Interstitial ruthenium in wurtzite OZn (under the most favourable growth conditions for the dopant, Δμ_Ru = 0 eV relative to the elemental phase) was studied in r2SCAN with HSE06 band edges (remark: a lower state may be missing; the defect may not keep this charge in a larger cell; an unsure finite-size correction; not checked against measurements), where its ΔE_f(q = +5) with the Fermi energy at the VBM equals 0.41 eV.
Within r2SCAN+rVV10 with HSE06 band edges, interstitial H in ZnTe (F-43m) (in the growth that favours it most, with chemical potentials relative to the elements of -0.71 eV for H) (remark: not checked against measurements) is found to have a ΔE_f(q = +1) with the Fermi energy at the VBM of 1.28 eV, a ΔE_f(q = -1) with the Fermi energy at the VBM of 3.35 eV and a ΔH_f (E_F = E_VBM + E_g/2) of 2.19 eV.